First-principles data

At the r2SCAN level, Mo_Al in rhombohedral perovskite LaAlO3 (1/8 substitution) (remark: doubtful) shows a highest spin moment of any atom of 1.726 Bohr magnetons. According to r2SCAN+D3(BJ)-ATM, Zn2V3O8 (C2/m) has a highest spin moment of any atom of 0.860 Bohr magnetons. At the HISS level, Ba3V2O3S4 (P63) shows a highest spin moment of any atom of 1.859 Bohr magnetons. According to TM, Mn2Cr3GaS8 (R-3m) has a highest spin moment of any atom of 4.058 Bohr magnetons. According to vdW-DF, BaCa3Sr2Fe2O12 (P-4) has a highest spin moment of any atom of 2.342 Bohr magnetons. According to HSE12s, the (110) face of Rb2Co2NiS4 (Fmmm) (9.8 Å thick film) has a highest spin moment of any atom of 2.183 Bohr magnetons. According to PBEsol, the (100) face of Li2MnTeO6 (C2) (4.7 Å thick film) has a highest spin moment of any atom of 2.212 Bohr magnetons. At the HISS level, the (010) face of O′3-type Na3SbCo2O6 (13.6 Å thick film) shows a highest spin moment of any atom of 2.719 Bohr magnetons.